| crystal | case | theory | remark | initial-state chemical shift of the O 1s binding energy from its mean in the defect-free film [eV] | initial-state O 1s core-level binding energy shift relative to the same atom in the defect-free structure [eV] |
|---|---|---|---|---|---|
| amorphous InGaZnO4 | O atom (bonded to 1 In, 1 Ga and 2 Zn; 2.99 Å from the defect) at an O vacancy holding one H (charge -1; as H on metal; the missing O was bonded to 2 In and 2 Zn; nearest metals Zn at 1.6 Å, Zn at 2.2 Å, In at 2.3 Å, In at 2.6 Å and Zn at 3.1 Å) | r2SCAN | not checked against measurements; a learned potential made the glass; it may ionize in a larger cell; metals trap two of the electrons, and in HSE06 such forms are almost never as stable as charge +1; includes a lasting rearrangement of the glass; without the cell's charged background, about 0.2 eV higher per unit of positive charge; with the core hole its sign may differ | 0.47 | 0.16 |